Simulation summary

When an S atom (in C2H5S; bonded to C, and to 4 Ti of the surface) of reacted EtSH (split into C2H5S (on Ti) and H (on Ti)) on clean (0001) surface of titanium (at a coverage of 0.84/nm²) is calculated with r2SCAN+rVV10 (remark: other products may be lower), the internuclear distance of the sulfur-carbon bond is 1.85 Å, the shortest S–Ti bond length to the surface is 2.37 Å, the length of the longest bond from sulfur to surface titanium is 2.76 Å and the height z (z = 0 at the top heavy atom of the adsorbate-free surface) is 1.6 Å.